Computed values

In₂Ga₂STe₅ (space group Cm) / HSE06 / computed band gap 0.66 eV
Y₂FeGa₆, (111) film, thickness ≈ 15 Å, indices referred to the ordered cell, Zn substituted for the outermost Ga / PBEsol / mean distance to the nearest neighbour 2.526 Å / height between the outermost atoms 12.77 Å / distance from a replaced site to the nearest atom of the rest of the film 2.394 Å